Q: What does r2SCAN+rVV10 give for CrTi2O7 [#147]?
A: The calculated minimum direct band gap is 2.57 eV.

Q: What does HSE06+D3 give for Bi4As2S3 [#62]?
A: The calculated minimum direct band gap is 0.55 eV and the crystal density is 7.60 g cm⁻³.

Q: What does r2SCAN give for Mg3InN3 [#10]?
A: The calculated minimum direct band gap is 1.45 eV.

Task: estimate the r2SCAN+U result for Cu3WO5 [#11].
Answer: calculated minimum direct band gap 0.54 eV

Task: estimate the r2SCAN+U result for delafossite CuFeO2.
Answer: calculated minimum direct band gap 1.53 eV

Q: What does HSE06 give for o-LiMnO2?
A: The calculated minimum direct band gap is 3.56 eV, the crystal density is 4.25 g cm⁻³ and the signed distance to the hull of all other phases (positive above) is -46 meV per atom.
Experimentally, it has a density of 4.2 g/cm³ (orthorhombic).

Task: estimate the HSE06 result for Ba3Sr5Si16 [#6].
Answer: calculated minimum direct band gap 1.34 eV and calculated energy gap including spin-orbit interaction 1.18 eV

Task: estimate the r2SCAN result for Sr2TiSiO6 [#2].
Answer: calculated minimum direct band gap 2.38 eV

Task: estimate the HSE06 result for Y3IrO6 [#148].
Answer: calculated minimum direct band gap 3.85 eV

Task: estimate the HSE06 result for Ca2TeBr2 [#164].
Answer: calculated minimum direct band gap 4.07 eV

Q: What does r2SCAN+U give for Fe23O33 [#12]?
A: The calculated minimum direct band gap is 0.63 eV.

Task: estimate the HSE06 result for Li3Ba2EuBi3 [P63/mcm].
Answer: calculated minimum direct band gap 0.99 eV

Q: What does r2SCAN+U give for Ni2Rh2O5 [#1]?
A: The calculated minimum direct band gap is 1.13 eV.

Task: estimate the HSE06 result for K2AgMg4Ga4NOF24 [#6].
Answer: calculated minimum direct band gap 2.77 eV and calculated energy gap including spin-orbit interaction 2.68 eV

Q: What does HSEsol give for CsPaSe3 [#62]?
A: The calculated minimum direct band gap is 2.39 eV, the crystal density is 5.85 g cm⁻³ and the signed distance to the hull of all other phases (positive above) is 22 meV per atom.

Task: estimate the HSE06 result for rock-salt BaSe [Fm-3m].
Answer: calculated minimum direct band gap 3.04 eV
Experiment gives it a smallest direct gap of 3.66 eV (NaCl structure, 2 K, at X).

Q: What does HSE06 give for NiCoO2 [#166]?
A: The calculated minimum direct band gap is 4.36 eV, the crystal density is 6.65 g cm⁻³ and the signed distance to the hull of all other phases (positive above) is 19 meV per atom.

Task: estimate the HSE06 result for LiCd2GaTe4 [#121].
Answer: calculated minimum direct band gap 2.17 eV

Task: estimate the HSE06 result for AlGeSe [#166].
Answer: calculated minimum direct band gap 1.45 eV and calculated energy gap including spin-orbit interaction 1.27 eV

Task: estimate the r2SCAN result for La3MoO6 [#14].
Answer: calculated minimum direct band gap 1.75 eV

Q: What does r2SCAN give for BaZnAs2O5 [#63]?
A: The calculated minimum direct band gap is 2.27 eV.

Q: What does HSE06 give for BaAg2Te2O8 [#5]?
A: The calculated minimum direct band gap is 2.78 eV.

Q: What does HSE06 give for CsAuHg [#62]?
A: The calculated minimum direct band gap is 1.17 eV and the calculated energy gap including spin-orbit interaction is 1.08 eV.

Q: What does HSE06 give for ZrWO4 [#12]?
A: The calculated minimum direct band gap is 1.37 eV and the calculated energy gap including spin-orbit interaction is 0.94 eV.

Q: What does HSE06 give for LuMg(NO3)5 [#1]?
A: The calculated minimum direct band gap is 5.76 eV, the crystal density is 2.41 g cm⁻³ and the signed distance to the hull of all other phases (positive above) is 7 meV per atom.

Q: What does r2SCAN give for MgAl2O4 [R-3m]?
A: The calculated minimum direct band gap is 3.28 eV.

Q: What does HSE06 give for HgBH4 [P42/mnm]?
A: The calculated minimum direct band gap is 4.42 eV.

Q: What does r2SCAN+rVV10 give for GeSeS3 [#121]?
A: The calculated minimum direct band gap is 1.85 eV.

Task: estimate the HSE06+D3 result for AuRuF7 [#11].
Answer: calculated minimum direct band gap 2.12 eV and crystal density 4.98 g cm⁻³

Task: estimate the HSE06+D3 result for BaMg2SbAs [#62].
Answer: calculated minimum direct band gap 1.26 eV, crystal density 4.71 g cm⁻³ and signed distance to the hull of all other phases (positive above) 8 meV per atom

Q: What does HSE06 give for Li7Zr2O9 [#8]?
A: The calculated minimum direct band gap is 4.53 eV.

Task: estimate the PBE0 result for K4Fe3GaO8 [#9].
Answer: calculated minimum direct band gap 5.12 eV, crystal density 3.53 g cm⁻³ and signed distance to the hull of all other phases (positive above) 37 meV per atom